an O vacancy holding one H in amorphous In-Hf oxide (In:Hf = 5:1) (5-site average, 4 In around the site) was studied in hybrid DFT (HSE06) (remark: a learned potential made the glass; not checked against measurements), where its reaction energy per H of filling the vacancy from H2 gas (negative if favourable) (charge +2 when empty and +1 when filled, Fermi level at the conduction band minimum) equals -0.08 eV.